Simulation summary

## KMnF3 (potassium manganese fluoride) [Pnma]
HSE results
electronic permittivity: 2.16
refractive index: 1.47
birefringence: 0.002
reflectance below the gap: 0.036
electronic polarisability: 4.89 Å³ per formula unit
experimental value: KMnF3 (Pm-3m): electronic permittivity 2.07 (infrared reflection); KMnF3 (cubic, Pm-3m): refractive index 1.4458 (at 629 nm, 298 K)

## MgZrIrAl [F-43m]
r²SCAN results
strongest infrared line: 150 cm-1
strongest infrared line's intensity: 1546 km/mol
total infrared intensity: 1693 km/mol
highest polar longitudinal frequency: 339 cm-1